DFT results

HSE06 gives a film with its surfaces parallel to the (100) planes of ScNiSn (thickness ≈ 10 Å, In substituted for the outermost Sn) a workfunction of 4.1 eV.
r2SCAN gives a neutral In vacancy (site 1 of 8) in a sheet of In8TeS2Se5 (32-atom cell) (remark: doubtful) a workfunction of 5.6 eV.
HSE06 predicts that the (110) face of YMnAu<sub>4</sub> (P4/mmm) (thickness t = 7.5 Å) has a workfunction of 4.0 eV.
HSE06 gives the (001) face of Rh<sub>2</sub>AsSb (P2<sub>1</sub>/c) (thickness t = 14.4 Å) a workfunction of 4.9 eV.
r2SCAN predicts that the (100) surface of Mn4GaAl (Cmmm) (7.8 Å film) (remark: doubtful) has a workfunction of 4.4 eV.
r2SCAN predicts that a film with its surfaces parallel to the (11-20) planes of Mo<sub>2</sub>C (thickness ≈ 10 Å, Ti substituted for the outermost Mo) (remark: doubtful) has a workfunction of 3.2 eV.
r2SCAN gives the (10-10) surface of Sc3Cu3SiGe2 (P-62m) (22.2 Å film) a workfunction of 3.1 eV.
BEEF-vdW predicts that the (001) face of Nb<sub>6</sub>Mo<sub>5</sub>Cu (Immm) (thickness t = 13.5 Å) has a workfunction of 4.9 eV.
MS1 gives a film with its surfaces parallel to the (110) planes of Mg<sub>4</sub>In<sub>3</sub>Ga<sub>2</sub> (film thickness ~8 Å, plane indexed on the ordered lattice, Cd replacing the outermost In atoms) a workfunction of 3.7 eV.
HSE06 gives the (001) face of LaO<sub>3</sub> (Cmcm) (thickness t = 10.4 Å) (remark: doubtful: the cell's symmetry or starting geometry may have kept it from a lower structure) a workfunction of 5.3 eV.
r2SCAN gives the (100) surface of RbCuFCl2 (I4/mcm) (7.3 Å film) a workfunction of 6.4 eV.
AM05 gives a film with its surfaces parallel to the (11-20) planes of BaLaAu<sub>4</sub> (film thickness ~7 Å, plane indexed on the ordered lattice, Pt replacing the outermost Au atoms) a workfunction of 3.1 eV.